Computed values

At the vdW-DF-C09 level, Ga8PAs7 [P2] shows a calculated widest gap near the Fermi level of 0.657 eV and a calculated gap between filled and empty levels of 0.657 eV.